Formula, Symmetry, Case, Method, Remark, Total energy with respect to the C2/m configuration with 40% unlike-atom pairs [meV per atom]
InSb2Se4, "Cm, monoclinic", R3m configuration, MACE-MPA-0 (machine-learned potential), doubtful: it includes the strain energy of another functional's geometry, 18.89